With DFT (PBEsol), we obtain for Al$_2$As$_3$B (No. 44) ([001]–[100] shear strain: +0.75%) a lowest optical-branch frequency at the BZ center (negative for an imaginary mode) of 88.61 cm^-1. Calculations on GeMnO$_3$ (No. 155) with rigid-ion Morse (force field) (remark: not the ground state) yield a lowest optical-branch frequency at the BZ center (negative for an imaginary mode) of 125.4 cm^-1.